compound  symmetry  system  theory  result
VNbCSi  P4/mmm  with the lattice vectors of NbTaCSi  LDA (VWN)  DOS within ~0.2 eV of E_F 0.728 states/eV per atom; average Fermi velocity 3.953 10⁵ m/s
W₄N₃  I4/mmm  at a pressure of 4 GPa  DFT (PBEsol)  DOS within ~0.2 eV of E_F 0.678 states/eV per atom
AgNiSi₄  P4/mmm  -3% (001) biaxial strain  DFT (r2SCAN)  DOS within ~0.2 eV of E_F 0.367 states/eV per atom
Al₄PtCoCu₂  Cmmm  +2% biaxial strain parallel to (100), zero out-of-plane strain  DFT (PBEsol)  DOS within ~0.2 eV of E_F 0.365 states/eV per atom; spin polarization ratio near the Fermi energy -18.47 %; maximum local spin moment 0.537 Bohr magnetons; E_strain 9.789 meV per atom; average in-plane stress (tensile positive) 5.969 GPa